Calculated properties

[r2SCAN+rVV10] Sc₇Zr₂S₁₁ (C2/m, monoclinic): modulus of elasticity in shear = 61 GPa, Young modulus = 151 GPa
[r²SCAN] TaOsB (Pmma, orthorhombic): modulus of elasticity in shear = 146 GPa, Young modulus = 383 GPa
[r2SCAN+U+rVV10] V₂O₅ (P2₁/m, monoclinic), no spin: modulus of elasticity in shear = 34.5 GPa, Young modulus = 86.5 GPa
[r2SCAN+U] MoO3 (I23): modulus of elasticity in shear = 31.8 GPa, Young modulus = 76 GPa
[r2SCAN+rVV10] HgSbSe (R-3m): modulus of elasticity in shear = 9 GPa, Young modulus = 26 GPa
[r²SCAN] CrTiO₄ (P2₁/c, monoclinic): modulus of elasticity in shear = 117.8 GPa, Young modulus = 305 GPa
[r2SCAN+U] SrFe₄O₇ (C2/c, monoclinic): modulus of elasticity in shear = 26 GPa, Young modulus = 72 GPa
[r2SCAN+rVV10] FrRbPa₂Te₆ (Fm3̄m, cubic): modulus of elasticity in shear = 21 GPa, Young modulus = 54 GPa
[r²SCAN] TiSi (I4₁/amd, tetragonal): modulus of elasticity in shear = 96 GPa, Young modulus = 238 GPa [expt.: TiSi (Pnma): Young's modulus 214.84 GPa]
[r²SCAN] MnCo2Ga4 (Cmmm): modulus of elasticity in shear = 76 GPa, Young modulus = 187 GPa
[r²SCAN] Mn₂CoGe (Cm, monoclinic): modulus of elasticity in shear = 53 GPa, Young modulus = 133 GPa
[r²SCAN] TiCo₇ (Fm3̄m, cubic): modulus of elasticity in shear = 101 GPa, Young modulus = 257 GPa